| Compound | System | Theory | Remark | Result | experiment |
|---|---|---|---|---|---|
| ilmenite-type MgTiO3 | (0001) slab, 13.9 Å thick layer | DFT (LDA) | doubtful: it includes the strain energy of another functional's geometry | surface energy σ 1.28 J m⁻² | - |
| rutile SnO2 | (001) slab, 8.0 Å thick layer | DFT-PBEsol | - | conduction band minimum below the vacuum level 5.92 eV | SnO2 (rutile, P42/mnm): electron affinity = 4.5 eV (approximate, from conduction band minimum versus vacuum) |